Computed values

a-In–Ga–Zn–O with cation ratio In:Ga:Zn = 2:3:1, In atom (bonded to 5 O; 3.95 Å from the defect) at an O vacancy holding one H (charge +1; as H on metal; the missing O was bonded to 2 In and 1 Ga; nearest metals Ga at 1.9 Å, In at 1.9 Å, In at 2.5 Å, Ga at 2.9 Å and Zn at 3.0 Å) by r2SCAN (remark: such values missed their lab check, which had only other elements; a learned potential made the glass) → indium-115 quadrupolar coupling C_Q 336 MHz, asymmetry η_Q of the quadrupole coupling tensor 0.60